First-principles data

Compound  Case  Theory  Remark  Ionisation energy [eV]
Sb3GaSe4Te2  nanosheet, +6% biaxial strain in its plane  GGA-PBE  doubtful  5.0
SnSe  nanosheet  HSE06 hybrid DFT  -  4.5